Computed values

Q: What does r²SCAN give for the (20-23) surface of Sc2Co3Ge [P63/mmc]?
A: The specific surface energy is 1.94 J m⁻².

In experiments on SiO2 (α-quartz, P3121), the formation enthalpy is -217.75 kcal/mol (298 K, fluorine bomb calorimetry).
Q: What does BEEF-vdW give for SiO2 (silica) [#12]?
A: The ΔEf is -2.76 eV per atom.

Q: What does HSE06 give for Ca3SbN [#194]?
A: The calculated smallest valence-to-conduction band separation at the same k-point is 1.55 eV and the bandgap calculated with spin–orbit coupling (SOC) is 1.43 eV.

Task: estimate the r2SCAN, against HSE06's band edges result for O-site N in hibonite (calcium hexaaluminate).
Answer: donor level below the CBM 5.76 eV, depth of the defect's deepest level from the nearer band edge 1.27 eV, acceptor ionization energy 1.27 eV, classical energy barrier to non-radiative capture at the defect 1.97 eV and peak position of the acceptor luminescence band 3.53 eV

Task: estimate the r2SCAN+rVV10 result for a neutral vacant Cd site in Na2CdTe2 [#72].
Answer: net moment change per monovacancy (ΔM_vac) 0.00 μB

Task: estimate the r²SCAN result for Ba3Sr2Sc4NbO13 [#123].
Answer: shear modulus 67 GPa and tensile modulus 172 GPa

Task: estimate the r²SCAN result for CoNi2PtSi8(111) surface [#123] (treated as non-magnetic).
Answer: specific surface energy 1.15 J m⁻²

Q: What does r2SCAN+U give for Cu2Ni4(TeO6)(TeO3)2 [P-1]?
A: The volume per atom is 12.6 A^3/atom.